| crystal | symmetry | case | method | remark | result |
|---|---|---|---|---|---|
| V3Mo2Rh(110) slab | No. 123 | 8.6 Å film | r2SCAN+SOC | - | density of states within about 0.2 eV of the Fermi level 1.073 states/eV per atom |
| Sr8MgIn2 | Immm | Sn substituting for In, 1 in 6 | GGA-PBEsol | - | density of states within about 0.4 eV of the Fermi level 0.886 states/eV per atom |
| Ti2VSi3 | No. 38 | neutral Si vacancy (site 2 of 3), 36-atom cell, from the pure elements | BEEF-vdW | doubtful: it includes the strain energy of another functional's geometry | formation energy 1.95 eV |
| LiBC4N4 (lithium tetracyanoborate) | No. 215 | Si replacing B, 1 in 4 | GGA-PBEsol | - | theoretical widest gap near the Fermi level 5.367 eV; theoretical gap between filled and empty levels 0.000 eV |
| In3PAs2 | P3m1 | neutral In vacancy (site 6 of 6), 48-atom cell | HISS | doubtful: the moment doesn't fit the electron count, so bands are partly filled on this k-mesh | theoretical gap between filled and empty levels 0.000 eV; net spin moment of the cell 2 μB; largest spin moment on one atom 0.326 μB |
| Sn3Si3C4Ge2 | No. 8 | - | MS2 | - | density of states within about 0.4 eV of the Fermi level 0.115 states/eV per atom |
| Ga6Al2AsSb7 | No. 156 | neutral Ga vacancy (site 2 of 6), 48-atom cell, from the pure elements | r2SCAN meta-GGA | - | formation energy 2.57 eV |
| Nb3Mo3PtAl | No. 146 | neutral antisite Pt on the Nb sublattice, 32-atom cell, from the pure elements | GGA-PBEsol | - | formation energy -0.48 eV |
| α-silver aluminate | - | Zn replacing Al, 1 in 7 | SevenNet-0 (machine-learned potential) | - | substitution energy 4.91 eV |
| Co2HfSi2 | No. 139 | In replacing Hf, 20% In | r2SCAN meta-GGA | - | lattice constant a 3.730 Å; lattice constant c 9.502 Å; mean distance from the doped site to its 16 nearest neighbours 2.954 Å; change in volume per atom 1.150 % |
| Al8P2As3Sb3 | No. 8 | Se replacing Sb (site 1 of 3), 1 in 12 | rev-vdW-DF2 | doubtful: it includes the strain energy of another functional's geometry | substitution energy -0.48 eV |
| In4Sn | No. 12 | Pb replacing Sn, 1 in 6 | GGA-PBEsol | - | density of states within about 0.4 eV of the Fermi level 0.475 states/eV per atom |
| Li2CaAg2As2(10-11) slab | No. 166 | 11.2 Å film | GAM | doubtful: it includes the strain energy of another functional's geometry | surface energy 0.57 J/m2 |
| OsAlO4 | No. 14 | - | DFT-LDA | - | density of states within about 0.4 eV of the Fermi level 0.565 states/eV per atom; spin polarisation near the Fermi level -10.40 %; largest spin moment on one atom 0.317 μB |
| Pd2Se3 | No. 167 | - | DFT-LDA | - | density of states within about 0.4 eV of the Fermi level 0.520 states/eV per atom |
| ScAuZnAl | - | (110) thin film, about 9 Å thick | HSE06 hybrid DFT | - | density of states within about 0.2 eV of the Fermi level 0.332 states/eV per atom |
| Rh8Cu(110) slab | No. 139 | 11.3 Å film | mBEEF | doubtful: it includes the strain energy of another functional's geometry | surface energy 2.33 J/m2 |
| V2Mn3Ru3 | No. 160 | Ag replacing Ru (site 2 of 3), 1 in 12 | r2SCAN meta-GGA | doubtful | density of states within about 0.4 eV of the Fermi level 0.713 states/eV per atom; spin polarisation near the Fermi level 21.44 %; net spin moment of the cell 27.89 μB; largest spin moment on one atom 3.830 μB |
| ZnIn3AsTe4 | P1 | Ga substituting for Zn, 1 in 4 | GGA-PBEsol | doubtful | substitution energy 0.69 eV |
| In2Sn7(0001) slab | No. 162 | 8.6 Å film | vdW-DF-cx | doubtful: it includes the strain energy of another functional's geometry | surface energy 0.56 J/m2 |
| ZrRuCo2B | No. 123 | neutral Co vacancy, 30-atom cell | r2SCAN meta-GGA | - | mean outward shift of the defect site's first shell of neighbours -0.415 Å; largest shift of a host atom 0.415 Å |
| OsSbTe(100) slab | No. 14 | 12.1 Å film | r2SCAN meta-GGA | - | ionization potential 4.86 eV |
| CaAl2Se4(100) slab | No. 97 | 7.4 Å film | evGW0@r2SCAN | - | theoretical smallest direct gap 5.351 eV |
| Sc2AsSb | No. 123 | - | GGA-PBEsol | - | bulk modulus 81 GPa |